We ran HSE on an O vacancy near the interface of SiO2 on Si3N4 (model 2) (a-SiO2 side, 0.6 Å from interface 1, site with 2 Si nearest neighbors) (remark: one site in one model) and found that its total spin magnetization in charge state -1 is 1 μB, its shortest Si···Si separation across the vacancy, charge state -1 is 2.53 Å and its maximum Hirshfeld spin moment on a single atom (Si), charge state -1 is 0.52 μB.
We ran r2SCAN on HSE06 geometries on a Zn substitutional on Ga complexed with a Ti substitutional on Ga in β-gallium(III) oxide [C2/m] (charge +1, spin 1/2, on the Ga site with 4 O at a mean 1.84 Å and the Ga site with 6 O at a mean 2.00 Å, about C1 symmetry, nucleus: Ga with 6 O at 1.93 to 2.07 Å, 2.04 Å from the atom with the most spin) and found that its Voronoi spin population of the atom is -0.006 electrons.
When an In atom (bonded to 5 O and 1 H; to 6 O without the defect; 1.96 Å from the defect) at an O vacancy holding one H (charge -1; as H on metal; the missing O was bonded to 2 In and 2 Zn; nearest metals Zn at 1.9 Å, In at 2.1 Å, In at 2.3 Å, Zn at 2.7 Å and Zn at 3.2 Å) in amorphous In-Zn-O with In:Zn = 1:2 is calculated with r²SCAN (remark: not checked against measurements; a learned potential made the glass; it may ionize in a larger cell; metals trap two of the electrons, and in HSE06 such forms are almost never as stable as charge +1; without the cell's charged background, about 0.2 eV higher per unit of positive charge; with the core hole its sign may differ), the initial-state In 1s core-level shift (CLS) from the mean In binding energy in the defect-free film is 0.55 eV and the initial-state In 1s core-level binding energy shift relative to the same atom in the defect-free structure is 0.34 eV.
We ran HSE06 on r2SCAN geometries on an O atom (bonded to 3 In and 1 Zn; 2.64 Å from the defect) at interstitial H (charge +1; as a hydroxyl; nearest metals Zn at 2.4 Å, Ga at 2.6 Å, Zn at 2.6 Å, Zn at 2.7 Å and In at 2.8 Å) in a-In–Ga–Zn–O with cation ratio In:Ga:Zn = 5:1:6 (remark: such values missed their lab check; a learned potential made the glass) and found that its nuclear quadrupole coupling constant C_Q of ¹⁷O is 4.26 MHz.